DFT results

According to collision theory for hard spheres 5 Å across, the gas-phase conversion of SiH3N(CH3)2 to SiH3Br via protonolysis by HBr with release of HN(CH3)2 (remark: not checked against measurements; no saddle was found, and the real rate may be far lower) has a decadic logarithm of an upper limit on the reaction rate constant in cm³ per molecule per second at 100 °C in the high-pressure limit of -9.5, a decadic logarithm of an upper limit on the reaction rate constant in cm³ per molecule per second at 200 °C in the high-pressure limit of -9.4, a decadic logarithm of an upper limit on the reaction rate constant in cm³ per molecule per second at 300 °C in the high-pressure limit of -9.4 and a decadic logarithm of an upper limit on the reaction rate constant in cm³ per molecule per second at 400 °C in the high-pressure limit of -9.3.